DFT-r2SCAN predicts that SrCu4As2 (space group R-3m, rhombohedral) (-3% (0001) biaxial strain, out-of-plane dimension fixed) has a density of states within about 0.2 eV of the Fermi level of 0.248 states/eV per atom and a mean in-plane stress, positive in tension of -8.450 GPa. PW91 predicts that Ge3C (space group P-4m2) (+2% uniaxial strain along [100], other dimensions held) has a density of states within about 0.2 eV of the Fermi level of 0.112 states/eV per atom. DFT (LDA) gives RuNiGe2 (space group P21/m, monoclinic) (-2.4% (001) biaxial strain) a density of states within about 0.2 eV of the Fermi level of 0.373 states/eV per atom, an energy relative to the unstrained cell of 13.24 meV/atom and a mean in-plane stress, positive in tension of -6.570 GPa. rSCAN gives Ag5In4Sn (space group Cm) a density of states within about 0.2 eV of the Fermi level of 0.317 states/eV per atom. GFN1-xTB (tight binding) gives GeSi4C4Sn (space group P3m1, trigonal) (under an applied pressure of 4 GPa) a density of states within about 0.2 eV of the Fermi level of 0.332 states/eV per atom. r2SCAN+rVV10 predicts that PtNiGe2 (space group Pmn21, orthorhombic) (-0.5% (001) biaxial strain) has a density of states within about 0.2 eV of the Fermi level of 0.329 states/eV per atom. optB86b-vdW gives a 2D sheet of CoPdBr4 (at the lattice parameters of CoNiBr4) a density of states within about 0.2 eV of the Fermi level of 1.352 states/eV per atom, a spin polarisation near the Fermi level of -39.94 % and a largest spin moment on one atom of 2.265 μB. PBE+D2 predicts that Mn2SeTe (space group R3m) (remark: not the ground state; doubtful) has a density of states within about 0.2 eV of the Fermi level of 0.319 states/eV per atom and a spin polarisation near the Fermi level of -37.08 %. DFT-PBE predicts that RhPt (space group R-3m, rhombohedral) (shear strain of +3.6% between the [1-100] and [11-20] directions) has a density of states within about 0.2 eV of the Fermi level of 1.783 states/eV per atom, a mean Fermi velocity of 4.074 10⁵ m/s, an energy relative to the unstrained cell of 5.504 meV/atom and a shear stress of 3.435 GPa. SCAN gives L12 TaIr3 (+2.25% (001) biaxial strain, out-of-plane dimension fixed) a density of states within about 0.2 eV of the Fermi level of 0.319 states/eV per atom, a mean Fermi velocity of 6.527 10⁵ m/s, an energy relative to the unstrained cell of 37.13 meV/atom and a mean in-plane stress, positive in tension of 17.58 GPa. DFT-PBE predicts that NbRu2Al (space group Fm-3m) has a density of states within about 0.2 eV of the Fermi level of 0.077 states/eV per atom. revTPSS predicts that FeCoPd (space group P3m1, trigonal) has a density of states within about 0.2 eV of the Fermi level of 1.103 states/eV per atom, a mean Fermi velocity of 2.587 10⁵ m/s, a spin polarisation near the Fermi level of -72.43 % and a largest spin moment on one atom of 2.769 μB. rev-vdW-DF2 predicts that Sb2Ga3N3As2 (space group R3m, rhombohedral) has a density of states within about 0.2 eV of the Fermi level of 0.199 states/eV per atom. RPBE gives Ti2HfCN2 (space group P3m1) a density of states within about 0.2 eV of the Fermi level of 0.376 states/eV per atom. DFT-PBE predicts that Ta2GaC MAX phase (space group P63/mmc, hexagonal) has a density of states within about 0.2 eV of the Fermi level of 0.396 states/eV per atom. DFT-PBE predicts that A15 Mo3Ga (space group Pm-3n, cubic) has a density of states within about 0.2 eV of the Fermi level of 0.449 states/eV per atom.